We ran r2SCAN+rVV10 on the (210) surface of TiNbTc2 in Fm-3m and found that its γ_surf is 3.47 J m⁻².

When the (100) surface plane of tetragonal NbCuAl₂ in P4/mmm, no. 123 is calculated with r²SCAN, the γ_surf is 2.15 J m⁻².

When monoclinic BeGa₂O₄ in P2₁/m, no. 11 is calculated with HSE06, the calculated electronic band gap is 4.68 eV.

When interstitial P in monoclinic Cu₂Al₂TeS₃ in C2, no. 5 is calculated with r2SCAN, against HSE06's band edges, the position of the defect's donor level below E_CBM is 1.53 eV, the acceptor level above the VBM is 1.45 eV and the distance of the deepest charge transition level from the closer band edge is 0.93 eV.

We ran r2SCAN+rVV10 on Co3Ta4Se12 in P-1 and found that its cell volume per atom is 21.1 Å^3/atom.

We ran HSE06 on anglesite (PbSO4) in Pnma and found that its HSE06 Fermi surface complexity factor for electrons is 2.5, its m_e* (HSE06, lightest direction) is 0.87 m0, its HSE06 conduction-band effective mass in the heavy-mass direction is 2.05 m0, its min[E_CB2(k) − E_CB1(k)] for k near the CBM (HSE06) is 0.00 eV, its assured HSE06 conduction-band complexity factor is 2.5 and its assured electron density-of-states effective mass (HSE06) is 2.29 m0.

We ran r²SCAN on cubic PdSnSe in P2₁3, no. 198 and found that its crystallographic density D_x is 7.96 g/cc, its ΔE vs. competing phases is 10 meV/atom, its E_coh is 3.81 eV atom⁻¹ and its DOS at the Fermi level is 0.12 per eV per atom.

We ran r²SCAN on ScMoO4 in P-1 (no spin) and found that its crystallographic density D_x is 4.95 g/cc and its E_coh is 6.31 eV atom⁻¹.

We ran r²SCAN on hexagonal Hf₂Fe₃Si in P6₃/mmc, no. 194 and found that its minimum site-exchange energy of two unlike atoms is 0.97 eV.

We ran r²SCAN on the (0001) surface of MgSiTeO6 in P-31c and found that its γ_surf is 1.03 J m⁻².

When KPaO3 in Pm-3m is calculated with r²SCAN, the enthalpy of formation is -3.37 eV atom⁻¹.

We ran r²SCAN on orthorhombic CeNi₂Al₅ in Immm, no. 71 and found that its surface energy of the most stable facet and termination is 1.28 J m⁻² and its Φ (lowest-energy face, lowest-energy termination) is 4.30 eV.